DFT results

## Ga5PdSc [P4/mmm]
r2SCAN meta-GGA results
colour CIELAB (L*): 83
colour CIELAB (a*): -1
colour CIELAB (b*): 0.00
colour CIELAB (C*): 1